First-principles data

Formula; Theory; net change in energy since the start [eV]
HfO2: monoclinic HfO2 with 1 Ag, 1 F and 1 H added, in charge state +2, structure fe22c6; PBEsol; -0.17
In2O3: In2O3 with 1 Ga, 1 O and 1 H added, and 1 In removed, in charge state +1, structure fe0f39; PBEsol; -0.56
Si: the Si(001) surface with 1 As, 2 Cl and 2 H added, structure 28cb8e; DFT (r2SCAN); -5.20
Al2O3: α-Al2O3 with 1 Mg and 2 H added, and 1 Al removed, in charge state +1, structure ad2bae; DFT (r2SCAN); -0.31
SiO2: α-quartz with 1 O and 3 H added, and 1 Si removed, structure e75e5a; PBEsol; 1.51
ZrO2: monoclinic ZrO2 with 2 Cl and 1 F added, and 2 O removed, in charge state +1, structure 3c6076; PBEsol; -1.96
GaN: GaN with 1 C, 1 Mg and 1 H added, and 1 Ga and 1 N removed, in charge state −1, structure b07aed; DFT (r2SCAN); -0.77
SiC: 4H-SiC with 2 C and 3 O added, in charge state −1, structure 003beb; PBEsol; 0.00
InAs: the InAs(110) surface with 1 O and 2 S added, structure cac899; DFT (r2SCAN); -0.10
MgO: MgO with 1 B, 1 C and 1 H added, and 1 O removed, in charge state +2, structure c56a12; DFT (r2SCAN); -2.21
ML MoS2 structure no. 127107 (atoms added: 2 O and 2 H, atoms removed: 2 S); DFT (r2SCAN); -3.55